{"compound": "CsMgH3", "space_group": "R-3m", "system": "K on Cs's site, site 3a at 0 0 0", "method": "r²SCAN with HSE06 band edges", "remark": "further charges may be stable", "trap level Et − Ev (2+/0) [eV]": 0.78, "trap depth Ec − Et (2+/0) [eV]": 2.89}
{"compound": "CoBO3", "space_group": "R-3c", "system": "interstitial Co", "method": "r²SCAN with HSE06 band edges", "remark": "further charges may be stable", "trap level Et − Ev (2+/0) [eV]": 1.87, "trap depth Ec − Et (2+/0) [eV]": 1.40}
{"compound": "Ge3TeSe2", "space_group": "P3m1", "system": "Te_Ge defect, 1b site (1/3, 2/3, 0.32)", "method": "HSE06 hybrid DFT", "remark": "further charges may be stable", "trap level Et − Ev (2+/0) [eV]": 0.28, "trap depth Ec − Et (2+/0) [eV]": 0.42}
{"compound": "CuAu-ordered In0.5Al0.5As", "space_group": "P-4m2", "system": "Al_i defect", "method": "HSE06 hybrid DFT", "remark": "further charges may be stable", "trap level Et − Ev (2+/1+) [eV]": 0.92, "trap depth Ec − Et (2+/1+) [eV]": 0.61}
{"compound": "orthorhombic-I HfO2", "space_group": "Pbca", "system": "Ni on Hf's site", "method": "r²SCAN with HSE06 band edges", "remark": "further charges may be stable", "trap level Et − Ev (4+/3+) [eV]": 0.54}
{"compound": "rhombohedral LaAlO3", "space_group": "R-3c", "system": "V_O-H_i associate", "method": "HSE06 hybrid DFT", "remark": "the atom fills the vacancy", "trap level Et − Ev (3+/1+) [eV]": 1.81, "trap depth Ec − Et (3+/1+) [eV]": 3.66}
{"compound": "Ba2Mg3F10", "space_group": "C2/m", "system": "V_Ba defect, 4i site at (0.11, 0, 0.72)", "method": "HSE06 hybrid DFT", "remark": "further charges may be stable", "trap level Et − Ev (0/2-) [eV]": 1.19, "trap depth Ec − Et (0/2-) [eV]": 8.29}
{"compound": "rhombohedral MoS2", "system": "Co_Mo defect", "method": "r²SCAN+rVV10 with HSE06 band edges", "trap level Et − Ev (1-/2-) [eV]": 0.95, "trap depth Ec − Et (1-/2-) [eV]": 0.47}
{"compound": "β-Ga2O3", "space_group": "C2/m", "system": "Zr_Ga-V_O associate", "method": "PBE0", "trap level Et − Ev (1+/0) [eV]": 4.47}
{"compound": "Y(SeO3)F", "space_group": "P21/m", "system": "O_F defect", "method": "r²SCAN with HSE06 band edges", "trap level Et − Ev (1+/0) [eV]": 0.52, "trap depth Ec − Et (1+/0) [eV]": 4.98, "trap level Et − Ev (0/1-) [eV]": 1.55, "trap depth Ec − Et (0/1-) [eV]": 3.95}
{"compound": "RbZn(HSeO3)2Cl", "space_group": "P2/c", "system": "V_H defect", "method": "HSE06 hybrid DFT", "trap level Et − Ev (1+/0) [eV]": 1.00, "trap depth Ec − Et (1+/0) [eV]": 4.91, "trap level Et − Ev (0/1-) [eV]": 1.62, "trap depth Ec − Et (0/1-) [eV]": 4.28}
{"compound": "Zr2Pt2GaBi", "space_group": "I-42d", "system": "V_Zr defect", "method": "HSE06 hybrid DFT", "trap level Et − Ev (2-/3-) [eV]": 0.56, "trap depth Ec − Et (2-/3-) [eV]": 0.68, "trap level Et − Ev (3-/4-) [eV]": 0.74, "trap depth Ec − Et (3-/4-) [eV]": 0.51}
{"compound": "LaAs2", "space_group": "P21/c", "system": "Se_As defect, on the 4e position, fractional coordinates 0.46, 0.15, 0.67", "method": "HSE06 hybrid DFT", "remark": "further charges may be stable", "trap level Et − Ev (1+/1-) [eV]": 0.18, "trap depth Ec − Et (1+/1-) [eV]": 0.22}
{"compound": "ordered AlSb0.25As0.75", "space_group": "P-43m", "system": "Sb_Al defect", "method": "DD-RSH-CAM", "trap level Et − Ev (1+/0) [eV]": 1.13, "trap depth Ec − Et (1+/0) [eV]": 0.35}
{"compound": "Ga2GeTe", "space_group": "I-42d", "system": "Ge_i defect", "method": "HSE06 hybrid DFT", "trap level Et − Ev (2+/0) [eV]": 0.60, "trap depth Ec − Et (2+/0) [eV]": 0.53, "trap level Et − Ev (0/2-) [eV]": 0.93, "trap depth Ec − Et (0/2-) [eV]": 0.20}
{"compound": "LiTlNd2Mo4O16", "space_group": "C2/c", "system": "Nd_Li defect", "method": "r²SCAN with HSE06 band edges", "remark": "further charges may be stable; 4f levels left out", "trap level Et − Ev (1+/0) [eV]": 3.06, "trap depth Ec − Et (1+/0) [eV]": 0.75}
{"compound": "β-SiC", "system": "P_Si defect", "lab value": "SiC (6H, P63mc): defect level below the conduction band = 91.5 meV (for P, donor, one of three levels)", "method": "HSE06 hybrid DFT", "remark": "further charges may be stable", "trap level Et − Ev (1+/0) [eV]": 2.19}
{"compound": "CsSnSe3", "space_group": "P-1", "system": "Sb_Se defect, 2i site at (0.19, 0.62, 0.61)", "method": "HSE06 hybrid DFT", "trap level Et − Ev (0/1-) [eV]": 1.51, "trap depth Ec − Et (0/1-) [eV]": 0.38}
{"compound": "Mg2PN3", "space_group": "Cmc21", "system": "Sc on Mg's site", "method": "r²SCAN with HSE06 band edges", "trap level Et − Ev (1+/0) [eV]": 4.00, "trap depth Ec − Et (1+/0) [eV]": 1.06, "trap level Et − Ev (0/1-) [eV]": 4.37, "trap depth Ec − Et (0/1-) [eV]": 0.70, "trap level Et − Ev (1-/2-) [eV]": 4.88, "trap depth Ec − Et (1-/2-) [eV]": 0.18}
{"compound": "marcasite FeS2", "space_group": "Pnnm", "system": "As on S's site", "method": "DD-RSH-CAM", "trap level Et − Ev (0/1-) [eV]": 1.47, "trap depth Ec − Et (0/1-) [eV]": 0.71}
{"compound": "ZnIn2SnP4", "space_group": "I-42m", "system": "V_Sn defect", "method": "HSE06 hybrid DFT", "trap level Et − Ev (2+/0) [eV]": 0.44, "trap depth Ec − Et (2+/0) [eV]": 1.02}
{"compound": "Aurivillius-phase SrBi2Nb2O9", "space_group": "Cmc21", "system": "Ti_Nb defect", "method": "r²SCAN with HSE06 band edges", "remark": "further charges may be stable", "trap level Et − Ev (1+/1-) [eV]": 0.97, "trap depth Ec − Et (1+/1-) [eV]": 2.66}
{"compound": "BiCuPdSe3", "space_group": "P212121", "system": "Pd on Cu's site", "method": "HSE06 hybrid DFT", "remark": "further charges may be stable", "trap level Et − Ev (1+/0) [eV]": 0.35, "trap depth Ec − Et (1+/0) [eV]": 0.66, "trap level Et − Ev (0/1-) [eV]": 0.49, "trap depth Ec − Et (0/1-) [eV]": 0.51}
{"compound": "L-SbOF", "space_group": "Pnma", "system": "S_F defect", "method": "r²SCAN+rVV10 with HSE06 band edges", "remark": "further charges may be stable", "trap level Et − Ev (3+/1+) [eV]": 0.53}
{"compound": "tetragonal ZrO2", "system": "W_i defect", "method": "r²SCAN with HSE06 band edges", "remark": "further charges may be stable", "trap level Et − Ev (6+/4+) [eV]": 2.78, "trap depth Ec − Et (6+/4+) [eV]": 2.92, "trap level Et − Ev (4+/2+) [eV]": 2.97, "trap depth Ec − Et (4+/2+) [eV]": 2.74}
{"compound": "Sb2Te3", "space_group": "C2/m", "system": "Te on Sb's site, site 4i at 0.24 0 0.68", "method": "HSE06 hybrid DFT", "remark": "further charges may be stable", "trap level Et − Ev (1+/1-) [eV]": 0.43, "trap depth Ec − Et (1+/1-) [eV]": 0.08}
{"compound": "thortveitite-type Y2Si2O7", "system": "O_i defect", "method": "HSE06 hybrid DFT", "trap level Et − Ev (2+/0) [eV]": 1.51, "trap depth Ec − Et (2+/0) [eV]": 5.09, "trap level Et − Ev (0/2-) [eV]": 2.75, "trap depth Ec − Et (0/2-) [eV]": 3.84}
{"compound": "SrSn3S4", "space_group": "Pm", "system": "Gd_Sn defect, crystallographic site 1a located at 0.21, 0, 0.51", "method": "r²SCAN+rVV10 with HSE06 band edges", "remark": "further charges may be stable; 4f levels left out", "trap level Et − Ev (1+/0) [eV]": 1.08}
{"compound": "TlLuTe2", "space_group": "R-3m", "system": "F_Te defect", "method": "HSE06 hybrid DFT", "remark": "further charges may be stable", "trap level Et − Ev (1+/0) [eV]": 0.67, "trap depth Ec − Et (1+/0) [eV]": 0.29}
{"compound": "theta-Al2O3", "system": "Be_Al defect, 4i site at (0.09, 0, 0.3)", "method": "HSE06 hybrid DFT", "remark": "further charges may be stable", "trap level Et − Ev (1+/0) [eV]": 0.29, "trap depth Ec − Et (1+/0) [eV]": 6.29}
{"compound": "alpha-FeP4", "system": "Si_P defect, on the 4e position, fractional coordinates 0.49, 0.22, 0.97", "method": "DD-RSH-CAM", "trap level Et − Ev (0/1-) [eV]": 1.11, "trap depth Ec − Et (0/1-) [eV]": 0.71}
{"compound": "Ga3AlP4", "space_group": "P-43m", "system": "interstitial Ga", "method": "HSE06 hybrid DFT", "trap level Et − Ev (3+/1+) [eV]": 0.79, "trap depth Ec − Et (3+/1+) [eV]": 1.50}